First-principles data

With HSE06, we obtain for S on O's site in ZnSeO3 [Pnma] (site 8d at 0.19 0.08 0.37) (remark: further charges may be stable) a transition level ε(3+/4+) measured from the VBM of 0.32 eV, a transition level ε(3+/4+) measured down from the CBM of 4.85 eV, a transition level ε(2+/3+) measured from the VBM of 0.66 eV, a transition level ε(2+/3+) measured down from the CBM of 4.51 eV, a transition level ε(0/2+) measured from the VBM of 1.35 eV and a transition level ε(0/2+) measured down from the CBM of 3.83 eV.